Simulation summary

At the RPBE//r²SCAN+rVV10 level, the reaction Cu* + H(Me2amd)(g) → Cu(Me2amd)* + 0.5 H2(g) (Me2amd = N,N'-dimethylacetamidinate) at the added Cu atom (originally bonded to 3 Cu) on (111) surface of copper with one adatom (surface unit cell of 1.37 nm²) (remark: not checked against measurements) shows a reaction energy of the ligand's uptake of 0.51 eV.
At the r²SCAN+rVV10 level, the reaction Si* + F* + iPrOH(g) → Si(OiPr)* + HF(g) at a top Si atom (originally bonded to 3 O and 1 F) on α-cristobalite SiO2(101) with 4.9 F per nm² (1.63 nm² cell) (remark: not checked against measurements) shows a reaction energy of the ligand's uptake of 0.19 eV.
At the ωB97M-V//r²SCAN+rVV10 level, the reaction Al(NMe2)2* + F* + HNMe2(g) → Al(NMe2)3* + HF(g) at the added Al atom (originally bonded to 5 F) on α-AlF3(01-12) with a single AlF3 ad-unit (surface unit cell of 1.92 nm²) (remark: not checked against measurements) shows a reaction energy of the ligand's uptake of 1.23 eV.
At the rev-vdW-DF2//r²SCAN+rVV10 level, the reaction Mg* + F* + HCl(g) → MgCl* + HF(g) at a top Mg atom (originally bonded to 5 F) on (110) MgF2 surface (surface unit cell of 1.58 nm²) (remark: not checked against measurements; a state may be metastable) shows a reaction energy of the ligand's uptake of 0.91 eV.
At the ωB97M-V//r²SCAN+rVV10 level, the reaction Zr(acac)2* + F* + Hacac(g) → Zr(acac)3* + HF(g) at a top Zr atom (originally bonded to already come out onto the surface, 6.4 Å from its site, and has 6 F) on m-ZrO2(-111) fluorinated to 18.0 F per nm² (on a reconstructed surface, cell area 1.33 nm²) (remark: not checked against measurements; crowded by its periodic images; includes a rearrangement of the surface; the surface has many rebuilt forms, and lower ones may exist; the surface is metastable, as it has a lower form) shows a reaction energy of the ligand's uptake of -0.13 eV.
According to rev-vdW-DF2//r²SCAN+rVV10, the reaction Zn* + DME(g) → Zn(DME)* (DME = 1,2-dimethoxyethane) at a top Zn atom (originally bonded to 4 F and 1 O) on fluorinated (10-10) facet of wurtzite-phase ZnO carrying 11.9 F per square nanometre (surface unit cell of 1.34 nm²) (remark: not checked against measurements; the surface is metastable, as it has a lower form) has a reaction energy of the ligand's uptake of -1.14 eV.
At the rev-vdW-DF2//r²SCAN+rVV10 level, the reaction Cr(hfac)2* + Hhfac(g) → Cr(hfac)3* + H* (on O) at a top Cr atom (originally bonded to 5 O) on clean Cr2O3(01-12) slab (surface unit cell of 1.32 nm²) (remark: not checked against measurements; a state may be metastable; crowded by its periodic images) shows a reaction energy of the ligand's uptake of -1.39 eV.
According to r²SCAN+rVV10, the reaction Hf* + F* + HCl(g) → HfCl* + HF(g) at a top Hf atom (originally bonded to 5 F and 1 O) on non-crystalline HfO2 with 6.7 F atoms per square nanometre (surface unit cell of 1.19 nm²) (remark: not checked against measurements; one patch of a glass that a learned potential made; the surface is metastable, as it has a lower form) has a reaction energy of the ligand's uptake of 0.22 eV.
At the ωB97M-V//r²SCAN+rVV10 level, the reaction In(acac)* + F* + Sn(acac)2(g) → In(acac)2* + SnF(acac)(g) at a top In atom (originally bonded to 3 O and 3 F) on surface-fluorinated bixbyite In2O3(111) (F coverage: 3.4 atoms/nm²) (surface unit cell of 1.78 nm²) (remark: not checked against measurements; a state may be metastable) shows a reaction energy of the ligand's uptake of -0.07 eV.
At the RPBE//r²SCAN+rVV10 level, the reaction Zn* + F* + H2(g) → ZnH* + HF(g) at a top Zn atom (originally bonded to 5 F) on (110) ZnF2 surface (surface unit cell of 1.65 nm²) (remark: not checked against measurements; a state may be metastable) shows a reaction energy of the ligand's uptake of 0.95 eV.
At the ωB97M-V//r²SCAN+rVV10 level, the reaction Ga(CH3)2* + F* + Al(CH3)3(g) → Ga(CH3)3* + AlF(CH3)2(g) at the added Ga atom (originally bonded to 6 F) on GaF3(01-12) with an extra GaF3 formula unit (surface unit cell of 2.01 nm²) (remark: not checked against measurements; a state may be metastable) shows a reaction energy of the ligand's uptake of -0.17 eV.
At the r²SCAN+rVV10 level, the reaction Sn* + F* + CH4(g) → Sn(CH3)* + HF(g) at a top Sn atom (originally bonded to 5 O and 1 F) on fluorinated rutile SnO2(110), with 9.3 F per nm² (1.29 nm² cell) (remark: not checked against measurements; a state may be metastable; sensitive to the slab's thickness) shows a reaction energy of the ligand's uptake of 0.56 eV.
At the rev-vdW-DF2//r²SCAN+rVV10 level, the reaction Sc(acac)2* + F* + Hacac(g) → Sc(acac)3* + HF(g) at a top Sc atom (originally bonded to 6 F) on ScF3(100) surface at a six-coordinate site (surface unit cell of 1.62 nm²) (remark: not checked against measurements; a state may be metastable; crowded by its periodic images) shows a reaction energy of the ligand's uptake of 1.32 eV.
At the RPBE//r²SCAN+rVV10 level, the reaction Hf(hfac)2* + F* + Hhfac(g) → Hf(hfac)3* + HF(g) at a top Hf atom (originally bonded to 6 F) on a-HfOF2 (surface unit cell of 1.39 nm²) (remark: not checked against measurements; a state may be metastable; crowded by its periodic images; one site of one small amorphous model) shows a reaction energy of the ligand's uptake of 2.93 eV.
At the HSE06-D3(BJ)//r²SCAN+rVV10 level, the reaction Al* + F* + Si(CH3)3(OCH3)(g) → Al(OCH3)* + SiF(CH3)3(g) at a top Al atom (originally bonded to 3 O and 3 F) on surface-fluorinated α-Al2O3(0001), 15.3 F nm⁻² (surface unit cell of 1.37 nm²) (remark: not checked against measurements) shows a reaction energy of the ligand's uptake of -0.43 eV.
According to HSE06-D3(BJ)//r²SCAN+rVV10, the reaction Cu* + Hacac(g) → Cu(acac)* + H* (on O) at a top Cu atom (originally bonded to 1 O) on clean Cu2O(111) slab (surface unit cell of 1.24 nm²) (remark: not checked against measurements) has a reaction energy of the ligand's uptake of -1.31 eV.
According to HSE06-D3(BJ)//r²SCAN+rVV10, the reaction Zr* + F* + Zn(C2H5)2(g) → Zr(C2H5)* + ZnF(C2H5)(g) at a top Zr atom (originally bonded to 6 F) on β-phase ZrF4(-111) (surface unit cell of 1.80 nm²) (remark: not checked against measurements) has a reaction energy of the ligand's uptake of 1.06 eV.
At the ωB97M-V//r²SCAN+rVV10 level, the reaction Y(hfac)* + F* + Hhfac(g) → Y(hfac)2* + HF(g) at a top Y atom (originally bonded to 8 F) on (010) YF3 surface (surface unit cell of 1.66 nm²) (remark: not checked against measurements; a state may be metastable) shows a reaction energy of the ligand's uptake of -0.30 eV.
At the rev-vdW-DF2//r²SCAN+rVV10 level, the reaction La* + en(g) → La(en)* (en = ethylenediamine) at a top La atom (originally bonded to 9 F) on (0001) LaF3 surface (surface unit cell of 1.33 nm²) (remark: not checked against measurements) shows a reaction energy of the ligand's uptake of -1.47 eV.
According to RPBE//r²SCAN+rVV10, the reaction Ti(CH3)* + F* + CH4(g) → Ti(CH3)2* + HF(g) at a top Ti atom (originally bonded to 4 O and 2 F) on fluorinated anatase TiO2(101) with an F coverage of 10.3 nm⁻² (surface unit cell of 1.16 nm²) (remark: not checked against measurements; a state may be metastable) has a reaction energy of the ligand's uptake of 2.81 eV.
According to HSE06-D3(BJ)//r²SCAN+rVV10, the reaction Al(CO)* + CO(g) → Al(CO)2* at a top Al atom (originally bonded to 4 F and 2 O) on a-AlOF (on a reconstructed surface, cell area 1.39 nm²) (remark: not checked against measurements; a state may be metastable; one site of one small amorphous model) has a reaction energy of the ligand's uptake of 1.02 eV.
At the rev-vdW-DF2//r²SCAN+rVV10 level, the reaction Zr(hfac)3* + F* + Hhfac(g) → Zr(hfac)4* + HF(g) at a top Zr atom (originally bonded to 6 F) on β-phase ZrF4(100) (surface unit cell of 1.54 nm²) (remark: not checked against measurements; a state may be metastable; crowded by its periodic images) shows a reaction energy of the ligand's uptake of 0.60 eV.
At the r²SCAN+rVV10 level, the reaction Zr* + Hacac(g) → Zr(acac)* + H* (on O) at a top Zr atom (originally bonded to 6 O) on pristine monoclinic ZrO2(-111) (surface unit cell of 1.33 nm²) (remark: not checked against measurements) shows a reaction energy of the ligand's uptake of -2.66 eV.
At the rev-vdW-DF2//r²SCAN+rVV10 level, the reaction Co(C2H5)* + Cl* + C2H6(g) → Co(C2H5)2* + HCl(g) at a top Co atom (originally bonded to 5 Cl) on CoCl2(10-14) (1.49 nm² cell) (remark: not checked against measurements; another spin state is close in energy; its electronic state is in doubt) shows a reaction energy of the ligand's uptake of 1.59 eV.
At the r²SCAN+rVV10 level, the reaction Hf* + F* + Sn(acac)2(g) → Hf(acac)* + SnF(acac)(g) at a top Hf atom (originally bonded to 6 F) on amorphous HfF4 (1.39 nm² cell) (remark: not checked against measurements; one site of one small amorphous model) shows a reaction energy of the ligand's uptake of -1.15 eV.
According to rev-vdW-DF2//r²SCAN+rVV10, the reaction La(acac)* + Cl* + Hacac(g) → La(acac)2* + HCl(g) at a top La atom (originally bonded to 8 Cl) on LaCl3(10-10) (1.96 nm² cell) (remark: not checked against measurements) has a reaction energy of the ligand's uptake of -0.20 eV.
According to ωB97M-V//r²SCAN+rVV10, the reaction Sn(PMe3)* + PMe3(g) → Sn(PMe3)2* at a top Sn atom (originally bonded to 6 F) on (001) SnF4 surface (surface unit cell of 1.65 nm²) (remark: not checked against measurements; a state may be metastable) has a reaction energy of the ligand's uptake of 0.30 eV.
At the ωB97M-V//r²SCAN+rVV10 level, the reaction Ga* + Hacac(g) → Ga(acac)* + H* (on O) at a top Ga atom (originally bonded to 3 O) on clean β-Ga2O3(010) surface (surface unit cell of 1.37 nm²) (remark: not checked against measurements; the surface is metastable, as it has a lower form) shows a reaction energy of the ligand's uptake of -3.40 eV.
At the ωB97M-V//r²SCAN+rVV10 level, the reaction Si* + F* + SiCl4(g) → SiCl* + SiFCl3(g) at a top Si atom (originally bonded to 3 N and 1 F) on F/NH-terminated β-Si3N4(0001) (6.0 F/nm², 6.0 NH/nm²) (surface unit cell of 1.50 nm²) (remark: not checked against measurements) shows a reaction energy of the ligand's uptake of 0.08 eV.
At the rev-vdW-DF2//r²SCAN+rVV10 level, the reaction La(hfac)* + Hhfac(g) → La(hfac)2* + H* (on O) at a top La atom (originally bonded to 6 O) on hexagonal La2O3(0001) with no adsorbed species (surface unit cell of 1.20 nm²) (remark: not checked against measurements) shows a reaction energy of the ligand's uptake of -2.48 eV.
According to HSE06-D3(BJ)//r²SCAN+rVV10, the reaction Y* + F* + HCl(g) → YCl* + HF(g) at a top Y atom (originally bonded to 3 O and 3 F) on surface-fluorinated bixbyite Y2O3(111) (F coverage: 3.1 atoms/nm²) (surface unit cell of 1.94 nm²) (remark: not checked against measurements) has a reaction energy of the ligand's uptake of -0.17 eV.
At the rev-vdW-DF2//r²SCAN+rVV10 level, the reaction Cu(acac)* + Cl* + Hacac(g) → Cu(acac)2* + HCl(g) at a top Cu atom (originally bonded to 4 Cl) on CuCl2(001) (1.67 nm² cell) (remark: not checked against measurements; a lower magnetic state may exist; a state is an ion pair, not a neutral adsorbed molecule; a state may be metastable; an electron also moves, which the equation doesn't show; its electronic state is in doubt) shows a reaction energy of the ligand's uptake of -0.16 eV.